Calculated properties

[PBEsol] chlorine substituted on an Si site at the coincidence interface of Pnma NiSi(010) with Ta-terminated TaN(0001) in the WC structure, 1.42 nm² of interface per solute atom, surface cell ratio 5:19, relative rotation 7.4°, residual TaN strain 3.5% / -3% (remark: the same calculation in r2SCAN missed its lab check; an idealized interface, with no sites tried inside the TaN; the conductor would break within itself first): Rice-Wang change in cleavage work per impurity atom (negative when embrittling), impurity left on the TaN side of the cleaved interface = -4.09 eV
[r²SCAN] Sn segregant at the Ta-terminated Mo(110)/WC-type TaN(0001) coincidence interface, 1.05 nm² of interface per solute atom, surface cell ratio 15:14, relative rotation 0.4°, residual TaN strain 1.4% / -0.7% (remark: this method missed its lab check; an idealized interface, with no sites tried inside the TaN; the host has moments that may be an artifact): Rice-Wang change in cleavage work per impurity atom (negative when embrittling), impurity left on the TaN side of the cleaved interface = -1.40 eV, ΔW_sep (solute on the TaN fracture surface) = -0.21 J m-2
[PBEsol] Sn at the (10-13)[1-210] symmetric tilt grain boundary in hcp Ru, one solute atom per 0.67 nm² (remark: only its sign in r2SCAN was checked against measurements): effect of solute on work of separation, per solute atom, Rice-Wang (positive = cohesion-enhancing, negative = embrittling), without solute rearrangement to other surface sites = -2.09 eV
[r²SCAN] Co on W sites at the (211) twin boundary in C11b WSi2, one impurity atom per 0.85 nm² (remark: not checked against measurements): change in Griffith work of interfacial separation per solute atom (Rice-Wang, negative if embrittling), solute at the energetically preferred site on either fracture surface = -1.60 eV, segregation-induced change in ideal work of fracture per unit area, solute at its most stable site on either fracture surface = -0.30 J m-2, surface segregation energy from a substitutional site in bulk WSi2, solute at its most stable site on either fracture surface (negative if bound) = -2.38 eV
[RPBE] interstitial B in the Σ11 (113)[1-10] symmetric tilt GB of CaF2-structured CoSi2, one impurity atom per 0.94 nm² (remark: not checked against measurements; it's nearly two separate defects in one place; on the faces it's nearly two separate defects; the fracture surfaces are metastable; may depend strongly on the coverage): change in Griffith work of interfacial separation per solute atom (Rice-Wang, negative if embrittling), solute at the energetically preferred site on either fracture surface = -0.84 eV
[PBEsol] interstitial Cu at the Σ13 (510)[001] symmetric tilt grain boundary in rock-salt TiN, one impurity atom per 0.91 nm² (remark: not checked against measurements): change in Griffith work of interfacial separation per solute atom (Rice-Wang, negative if embrittling), solute at the energetically preferred site on either fracture surface = 0.55 eV
[r²SCAN] Cr at the Ru(0001)/Ta-terminated WC-type TaN(0001) coincidence interface, 1.01 nm² of interface per solute atom, surface cell ratio 16:13, relative rotation 13.9°, residual TaN strain 2.2% / 2.2% (remark: this method missed its lab check; an idealized interface, with no sites tried inside the TaN; the host has moments that may be an artifact; the conductor would break within itself first): Rice-Wang change in work of separation per solute atom, solute on the Ru fracture surface (negative if embrittling) = -0.31 eV, work of separation with solute minus that without, per area (solute on the Ru side of the fracture) = -0.05 J m-2
[RPBE] Cu(Bi) Σ11 (332)/[1-10] symmetric tilt grain boundary, fcc Cu host with Bi at the boundary, one impurity atom per 1.20 nm² (remark: only its sign in r2SCAN was checked against measurements): change in Griffith work of interfacial separation per solute atom (Rice-Wang, negative if embrittling), solute at the energetically preferred site on either fracture surface = -1.60 eV
[PBEsol] Ti at the coincidence interface of Ir(111) with Si-terminated 3C-SiC(111), one solute atom per 0.77 nm², matched at 4:3 surface cells, rotated by 30°, SiC strained by 1.9% and 1.9% (remark: the same calculation in r2SCAN missed its lab check; an idealized interface, with no sites tried inside the SiC; the conductor would break within itself first): Rice-Wang change in work of separation per solute atom, solute on the Ir fracture surface (negative if embrittling) = -0.20 eV
[RPBE] Mo-site Ti substitution at the coincidence interface joining tetragonal MoSi2(110) to Si-terminated 3C-SiC(111), 0.71 nm² of interface per solute atom, surface cell ratio 4:9, relative rotation 0.1°, residual SiC strain -2% / -2.3% (remark: the same calculation in r2SCAN missed its lab check; an idealized interface, with no sites tried inside the SiC): Rice-Wang change in cleavage work per impurity atom (negative when embrittling), impurity left on the MoSi2 side of the cleaved interface = 0.04 eV
[PBEsol] Ti substituting for Ir at the coincidence interface of IrAl(110) with O-terminated α-quartz SiO2(0001), one solute atom per 1.27 nm², matched at 10:6 surface cells, rotated by 0°, SiO2 strained by 1.4% and -0.6% (remark: the same calculation in r2SCAN missed its lab check; an idealized interface, with no sites tried inside the SiO2; the partner has distorted; the conductor would break within itself first; the fracture surfaces are metastable; the bare oxygen-rich face may have a lower form): Rice-Wang change in cleavage work per impurity atom (negative when embrittling), impurity left on the IrAl side of the cleaved interface = 0.71 eV
[PBEsol] B solute at the Σ5(210)[001] STGB in fcc Au, one impurity atom per 0.76 nm² (remark: only its sign in r2SCAN was checked against measurements): change in Griffith work of interfacial separation per solute atom (Rice-Wang, negative if embrittling), solute at the energetically preferred site on either fracture surface = -0.10 eV
[r²SCAN] bromine at the coincidence-lattice interface between the (111) face of Cu and the (0001) face of Ru, solute coverage 1 atom per 0.72 nm², 13:12 coincidence cell, 16.1° rotation, Ru strained -2.7% and -2.7% (remark: this method missed its lab check; an idealized interface, with no sites tried inside the Ru; the conductor would break within itself first): Rice-Wang change in work of separation per solute atom, solute on the Ru fracture surface (negative if embrittling) = -4.06 eV, work of separation with solute minus that without, per area (solute on the Ru side of the fracture) = -0.90 J m-2
[r²SCAN] Si-terminated CoSi2(111)/β-Si3N4(0001) coincidence interface with Ag on the Co site, 0.49 nm² of interface per solute atom, surface cell ratio 4:1, relative rotation 0°, residual Si3N4 strain -1.2% / -1.2% (remark: this method missed its lab check; an idealized interface, with no sites tried inside the Si3N4; depends on the coverage, as the cell is narrow; the fracture surfaces are metastable): Rice-Wang change in cleavage work per impurity atom (negative when embrittling), impurity left on the CoSi2 side of the cleaved interface = -0.49 eV, ΔW_sep (solute on the CoSi2 fracture surface) = -0.16 J m-2
[r²SCAN] interstitial C atom at the NiAl(110) / N-terminated wz-AlN(000-1) coincidence heterointerface, 0.93 nm² of interface per solute atom, surface cell ratio 8:11, relative rotation 12.4°, residual AlN strain 3.7% / -2.7% (remark: this method missed its lab check; an idealized interface, with no sites tried inside the AlN; the conductor would break within itself first; includes a transfer of charge that parted faces wouldn't have): Rice-Wang change in cleavage work per impurity atom (negative when embrittling), impurity left on the AlN side of the cleaved interface = -2.73 eV, ΔW_sep (solute on the AlN fracture surface) = -0.47 J m-2
[RPBE] Hf at the coincidence interface of Mo(110) with TiN(001), one solute atom per 0.84 nm², matched at 12:10 surface cells, rotated by 26.2°, TiN strained by -1.9% and -4.1% (remark: the same calculation in r2SCAN missed its lab check; an idealized interface, with no sites tried inside the TiN; the fracture surfaces are metastable): Rice-Wang change in work of separation per solute atom, solute on the Mo fracture surface (negative if embrittling) = -0.29 eV